Calculated properties

With r2SCAN-L, we obtain for a (001)-oriented Ir8Rh2Co surface (C2/m, monoclinic) (11.6 Å thick layer) (remark: doubtful: the run may have ended in a false, metastable or unconverged electronic or spin state) a work function Φ of 4.8 eV.